Calculated properties

We ran r2SCAN+rVV10 on triclinic Pb₂Sn₂S₃Te (100) (P-1) (d_slab = 20.7 Å) (remark: doubtful: the cells may differ in a second way, such as a distortion that only some of them made, so their differences needn't come from the stated change) and found that its electron affinity is 4.35 eV.

We ran HSE06 hybrid DFT on orthorhombic CsTl₄I₅ (010) (Immm) (d_slab = 10.6 Å) and found that its electron affinity is 2.24 eV.

When an ultrathin sheet of trigonal P (P-3m1) (2L) is calculated with rev-vdW-DF2, the electron affinity is 4.67 eV.

When an ultrathin sheet of monoclinic HfZr₄Se₁₀ (C2/m) (2L) is calculated with SCAN+rVV10, the electron affinity is 5.18 eV.